DFT results

We ran DFT-PBEsol on the (11-20) face of As1 Ca1 La1 Se1 [R3m, #160] (8.6 Å film) and found that its electron affinity is 3.05 eV.
We ran DFT-PBEsol on the (1 1 0) face of Pb3 Se1 Sn3 Te5 [P2/m, #10] (7.7 Å film) and found that its electron affinity is 4.27 eV.
We ran HISS on the (1 0 0) face of Br4 K2 Sn1 [C2/m, #12] (12.4 Å film) and found that its electron affinity is 3.25 eV.
When the (11-20) face of Al1 Cl1 Hg1 S1 [P3m1, #156] (9.1 Å film) is calculated with DFT (r2SCAN), the electron affinity is 3.46 eV.
We ran DFT-PBEsol on the (11-20) face of ordered Cd0.5Zn0.5Se [R3m, #160] (8.3 Å film) and found that its electron affinity is 4.17 eV.
We ran rSCAN on the (10-10) face of As2 Ga3 Sb1 [P31m, #157] (6.2 Å film) and found that its electron affinity is 4.57 eV.
When the (11-20) surface of InGa4NAs4 [R3m] (5.9 Å film) is calculated with DFT-PBEsol, the electron affinity is 4.59 eV.
We ran TASK on the (110) surface of BeSiSb2 [I-42d] (8.2 Å film) and found that its electron affinity is 4.51 eV.
When the (010) surface of Cd2SnO4 [C2/m] (8.2 Å film) is calculated with DFT (LDA), the electron affinity is 5.38 eV.
We ran DFT-PBEsol on the (010) surface of HgIn2PbCl4 [C2/m] (10.8 Å film) and found that its electron affinity is 3.57 eV.
We ran r2SCAN+D4 on a neutral oxygen-site vacancy (V_O) (6-fold site) in a sheet of Cd2 H2 O3 (28-atom cell) and found that its electron affinity is 1.47 eV.
When the (1 1 0) face of Cs2 Se4 Sr1 Zn2 [C2/m, #12] (12.2 Å film) is calculated with DFT-PBEsol, the electron affinity is 2.98 eV.
We ran hybrid DFT (HSE06) on the (1 0 0) face of zinc metasilicate [Pnma, #62] (9.8 Å film) and found that its electron affinity is 3.00 eV.
We ran HISS on the (1 1 0) face of Hg1 S3 Zn2 [P21, #4] (11.4 Å film) and found that its electron affinity is 3.87 eV.
We ran DFT-PBEsol on the (001) surface of BaWO4 [P21/m] (7.3 Å film) and found that its electron affinity is 4.05 eV.
When a sheet of Pt3Se4Te2 [Cm] (2 layers) is calculated with vdW-DF3-opt2 (remark: doubtful), the electron affinity is 4.43 eV.
When the (11-20) face of Li2 Se2 Sr1 [P-3m1, #164] (10.7 Å film) is calculated with DFT (r2SCAN), the electron affinity is 1.80 eV.
We ran DFT-PBEsol on the (11-20) face of F6 K1 U1 [R-3, #148] (3.8 Å film) and found that its electron affinity is 4.78 eV.
We ran DFT (r2SCAN) on the (0 1 0) face of Ca2 Se4 Sn1 [Pbam, #55] (17.5 Å film) and found that its electron affinity is 4.65 eV.
When a sheet of Cl2 H1 La1 [R3m, #160] (3 layers) is calculated with rVV10 (remark: doubtful), the electron affinity is 3.72 eV.
We ran DFT (r2SCAN) on the (11-20) face of Pb2 Se1 Sn1 Te2 [P3m1, #156] (8.9 Å film) and found that its electron affinity is 3.65 eV.
We ran DFT (LDA) on the (1 0 0) face of Cu2 S1 Se2 Si1 [Cmc21, #36] (17.0 Å film) and found that its electron affinity is 3.78 eV.
When the (0 1 0) face of H2 K1 N1 [P21212, #18] (10.5 Å film) is calculated with DFT-PBEsol, the electron affinity is 1.07 eV.
When nitrogen substituting for oxygen (N_O) (site 2 of 2) in a sheet of Cl2 Co2 O3 Te1 (1 in 12) is calculated with DFT-PBEsol (remark: doubtful), the electron affinity is 5.84 eV.
When the (100) surface of GeO2 [C2/m] (13.7 Å film) is calculated with DFT (r2SCAN), the electron affinity is 5.75 eV.
We ran DFT-PBEsol on the (1 0 0) face of K2 Pd1 S2 [Pbam, #55] (10.2 Å film) and found that its electron affinity is 3.53 eV.
When the (11-20) face of ordered MgS0.5Te0.5 [R3m, #160] (6.4 Å film) is calculated with DFT (r2SCAN), the electron affinity is 2.88 eV.
We ran hybrid DFT (HSE06) on a (001) film of iron difluoride (about 10 Å thick, with Br for the outermost F) (remark: doubtful: the result may owe much to the strain of another method's geometry) and found that its electron affinity is 3.68 eV.
We ran DFT (r2SCAN) on the (0 0 1) face of Ba1 Cu2 S2 [Pnma, #62] (20.4 Å film) and found that its electron affinity is 1.66 eV.
When the (1 0 0) face of Al1 Ca1 Si1 [I41md, #109] (4.2 Å film) is calculated with BEEF-vdW, the electron affinity is 3.26 eV.
We ran WC on the (11-20) face of Hg2 Se1 Te3 Zn2 [P3m1, #156] (10.9 Å film) and found that its electron affinity is 4.28 eV.
When the (100) surface of Mg2Zn3Te5 [I-4m2] (4.4 Å film) is calculated with HSE12, the electron affinity is 2.75 eV.